At the r2SCAN level, amorphous W67Si33 (remark: a learned potential made the glass) shows an electrical resistivity at 300 K from the Kubo-Greenwood formula of 184 μΩ·cm.